DFT results

When Rh4NiMg5 (space group P4/mmm, tetragonal) is calculated with r²SCAN, the electrons per atom (filled shells, Ni 3d) is 9.1, the band centre from the Fermi level (filled shells, Ni 3d) is -1.38 eV, the electrons per atom (filled shells, Rh 4d) is 8.9 and the band centre from the Fermi level (filled shells, Rh 4d) is -1.76 eV.